Computed values

[PBE] ScH₂ (Fm3̄m), in the LuH₂ lattice: calculated E_g = 0.00 eV